Simulation summary

Q: What does r2SCAN + transition-state theory with r2SCAN vibrations give for the Ti adatom on Al-terminated Cmmm Al2Ti(001) (no reconstruction, termination of lowest surface energy, lattice parameters a < b) (remark: this method missed its lab check on pure metals' adatoms; its lowest form is Ti on Al's site plus Al adatom; uses lower magnetic states in which it wasn't relaxed; this ideal face wouldn't be stable in equilibrium)?
A: The log10 of the defect diffusivity along [100] in cm²/s at 300 °C is -11.8, the log₁₀ δD (surface mass transport, cm³/s, 100 °C, along [100], stoichiometric) is -36.5, the log₁₀ δD (surface mass transport, cm³/s, 300 °C, along [100], stoichiometric) is -27.0 and the log₁₀ δD (surface mass transport, cm³/s, 400 °C, along [100], stoichiometric) is -24.3.

Q: What does r2SCAN + transition-state theory with r2SCAN vibrations give for the Al vacancy on Al-terminated CsCl-type RhAl(210) (ideal cut, lowest-energy termination) (remark: this method missed its lab check on pure metals' adatoms)?
A: The log₁₀(D⊥ / cm² s⁻¹) of the defect at 300 °C, perpendicular to [001] is -20.6, the log10 [δ_sD_s (cm³/s)] across [001], 100 °C, stoichiometric compound is -44.7, the log10 [δ_sD_s (cm³/s)] across [001], 300 °C, stoichiometric compound is -32.0 and the log10 [δ_sD_s (cm³/s)] across [001], 400 °C, stoichiometric compound is -28.4.

Q: What does PBEsol + transition-state theory with r2SCAN vibrations give for the Al3Hf(112) surface Al vacancy (D022, Al-terminated) (surface atoms repositioned to the most stable arrangement identified in the cell of the ideal termination) (remark: the same calculation in r2SCAN missed its lab check on pure metals' adatoms; its lowest form is Hf vacancy plus Hf on Al's site)?
A: The log₁₀(D⊥ / cm² s⁻¹) of the defect at 300 °C, perpendicular to [11-1] is -10.6, the log10 [δ_sD_s (cm³/s)] across [11-1], 100 °C, stoichiometric compound is -35.4, the log10 [δ_sD_s (cm³/s)] across [11-1], 300 °C, stoichiometric compound is -26.5 and the log10 [δ_sD_s (cm³/s)] across [11-1], 400 °C, stoichiometric compound is -24.0.

Task: estimate the PBEsol + transition-state theory with r2SCAN vibrations result for a vacant Ir site at the Si-terminated (011) facet of IrSi (structure type MnP) (unreconstructed surface, lowest-energy termination) (remark: the same calculation in r2SCAN missed its lab check on pure metals' adatoms; the perfect crystal would probably distort at 0 K; a lower path may exist; the crystal distorts easily, so it may depend on the cell).
Answer: log10 of the defect diffusivity along [100] in cm²/s at 300 °C -18.4

Q: What does r2SCAN + transition-state theory with r2SCAN vibrations give for an aluminum self-interstitial in nickel monoaluminide (Pm-3m, #221) (remark: this method missed its lab check on diffusion in compounds; its lowest form is Al on Ni's site plus Ni interstitial; a lower path may exist)?
A: The lg D of the migrating defect, D in cm² s⁻¹, 300 °C is -5.3.

Q: What does RPBE + transition-state theory with r2SCAN vibrations give for nickel-on-aluminum-site plus aluminum monovacancy pair in Al3Ni (Pnma, #62) (remark: the same calculation in r2SCAN missed its lab check on diffusion in compounds; its lowest form is Ni vacancy plus 2 × Ni on Al's site; a lower path may exist)?
A: The base-10 logarithm of the b-axis defect diffusivity in cm²/s at 300 °C is -10.9.

Q: What does r2SCAN + transition-state theory with r2SCAN vibrations give for the Zr vacancy on the Si/Zr-terminated (111) surface of CrB-type ZrSi (unreconstructed surface, lowest-energy termination) (remark: this method missed its lab check on pure metals' adatoms; the path runs obliquely to this direction)?
A: The log10 of the defect diffusivity along [1-10] in cm²/s at 300 °C is -26.3, the log₁₀ δD (surface mass transport, cm³/s, 100 °C, along [1-10], stoichiometric) is -63.3, the log₁₀ δD (surface mass transport, cm³/s, 300 °C, along [1-10], stoichiometric) is -45.0 and the log₁₀ δD (surface mass transport, cm³/s, 400 °C, along [1-10], stoichiometric) is -39.9.

Task: estimate the RPBE + transition-state theory with r2SCAN vibrations result for the Lu vacancy on Al/Lu-terminated C15 Al2Lu(110) (unreconstructed surface, lowest-energy termination) (remark: the same calculation in r2SCAN missed its lab check on pure metals' adatoms; this ideal face wouldn't be stable in equilibrium).
Answer: log10 of the defect diffusivity along [-110] in cm²/s at 300 °C -9.8, log₁₀ δD (surface mass transport, cm³/s, 100 °C, along [-110], stoichiometric) -27.0, log₁₀ δD (surface mass transport, cm³/s, 300 °C, along [-110], stoichiometric) -21.0 and log₁₀ δD (surface mass transport, cm³/s, 400 °C, along [-110], stoichiometric) -19.3